Calculated properties

Within rev-vdW-DF2, the CH3NHCH2CH adsorbate on Ni(111) is found to have a minimum bond length from adsorbed-species carbon to surface nickel of 1.90 Å, a minimum bond length from adsorbed-species nitrogen to surface nickel of 2.04 Å, a d_C–H of the adsorbed species of 1.15 Å, a carbon–carbon bond length in the adsorbate of 1.52 Å and a maximum C–N bond distance in the adsorbate of 1.49 Å.
Within rev-vdW-DF2, adsorbed CH2C(CH2)NH2 on the Ni-terminated (100) surface of δ-Ni2Si (axis convention b < a < c) is found to have a minimum bond length from adsorbed-species carbon to surface nickel of 2.02 Å, a minimum bond length from adsorbed-species nitrogen to surface nickel of 2.07 Å, a maximum C-C bond length within the adsorbate of 1.46 Å and a d_C–N of the adsorbed species of 1.46 Å.
Mo(CO)6 on an initially clean (110) surface of NiAl (adsorbed without dissociation, 1.08/nm²) was studied in vdW-DF2 (remark: at best metastable, as a reacted form is lower in r2SCAN+rVV10), where its min. d(C–Ni), adsorbate C to surface Ni equals 1.91 Å.
CpH adsorbed on bare NiSi(010), in the setting Pnma, whose b is the shortest axis (adsorbed without dissociation, 0.89/nm²) was studied in r2SCAN+rVV10 (remark: the thin slab distorts; the surface is metastable, as it has a lower form), where its min. d(C–Ni), adsorbate C to surface Ni equals 2.31 Å, its min. d(C–Si), adsorbate C to surface Si equals 1.91 Å, its largest change in carbon-carbon bond length on adsorption equals 0.170 Å and its largest C-H bond length change upon adsorption equals 0.016 Å.